Sr3Mn2TaO9 [P-3m1] was studied in r2SCAN+SOC, where its MAE per unit volume equals 1.10 MJ/m³ and its MAE equals 0.62 meV per magnetic atom.